According to r2SCAN, NiCu8Au2 (C2/m) has a resistivity times mean free path along worst axis of 9.06 ×10⁻¹⁶ Ω m².
According to r2SCAN, YMnSe$_{3}$ (Pnma) has a plasma frequency of 1.37 eV, a rms Fermi velocity of 2.43 ×10⁵ m/s, a resistivity times mean free path of 72.5 ×10⁻¹⁶ Ω m², a lowest plasma frequency of 1.06 eV, a highest plasma frequency of 1.65 eV and a resistivity times mean free path along best axis of 54.1 ×10⁻¹⁶ Ω m².
At the r2SCAN level, CuAg$_{4}$Ga$_{2}$ (Cmmm) shows a nearest neighbours (Cu–Ga) of 2.57 Å, a nearest neighbours (Cu–Ag) of 2.66 Å and a nearest neighbours (Ag–Ga) of 2.73 Å.
At the r2SCAN level, Li2Ce2Ge3 (Cmcm) shows an interband ε2 (0.5 eV) of 32, an interband ε2 (0.75 eV) of 19, an interband ε2 (1 eV) of 16, an interband ε2 (1.25 eV) of 16, an interband ε2 (1.5 eV) of 15 and an interband ε2 (2 eV) of 18.
According to r2SCAN, LaMnAs$_{2}$ (I4/mmm) has a band centre from the Fermi level (filled shells, As 4s) of -11.38 eV, an electrons per atom (filled shells, As 4p) of 3.7 and a band centre from the Fermi level (filled shells, As 4p) of -3.49 eV.
According to r2SCAN+rVV10, Na2PTe3 (C2/m) has a calculated least direct gap with spin-orbit coupling of 1.16 eV.
At the r2SCAN + SOC level, CuVS$_{2}$ (R3m) shows an orbital moments (spins along [213], V) of -0.014 μB and an orbital moments (spins along [1 0.50 −0.01], V) of -0.016 μB.
According to r2SCAN, Sc$_{3}$Pd$_{2}$In$_{3}$ (P$\bar{6}$2m) has a shear modulus of 42.4 GPa, a Young's modulus of 110 GPa, a Poisson ratio of 0.30, a density of 7.08 g/cm³, a hydrostatic bulk modulus of 91.8 GPa and a universal anisotropy index of 0.18.
At the r2SCAN+rVV10 shifted to the HSE06 gap level, Ag$_{2}$InGaSe$_{4}$ (I$\bar{4}$) shows a refractive index at long wavelengths of 2.72, an electronic permittivity of 7.38, a refractive index at 589 nm of 2.94, a birefringence at long wavelengths of 0.023, a birefringence at 589 nm of 0.113 and an onset of direct absorption at 1 per μm of 1.32 eV.
At the r2SCAN level, Y(HSO$_{4}$)$_{3}$·H$_{2}$O (P$\bar{1}$) shows a calculated band gap of 6.45 eV.
At the r2SCAN level, SrCuScS$_{3}$ (C2/m) shows an electron effective mass of 0.54 m_e.
At the r2SCAN level, PuReB4 (Pbam) shows a nearest neighbours (B–B) of 1.74 Å, a nearest neighbours (Re–B) of 2.31 Å and a nearest neighbours (Pu–B) of 2.67 Å.